According to r2SCAN + spin-orbit coupling + Boltzmann transport with a constant mean free path, tetragonal Sn13Ni4Ca7 (P4/m) (geometry optimized at the r²SCAN level) (remark: not checked against measurements) has a transverse ordinary magnetoresistance Δρ/ρ0 (three-axis mean, B × mean free path = 100 T·nm) of 3.4 %, a transverse ordinary magnetoresistance Δρ/ρ0 (three-axis mean, B × mean free path = 1000 T·nm) of 81 %, a longitudinal orbital magnetoresistance Δρ/ρ at Bℓ = 100 T nm, averaged over three axes of 1.4 % and a longitudinal orbital magnetoresistance Δρ/ρ at Bℓ = 1000 T nm, averaged over three axes of 19 %.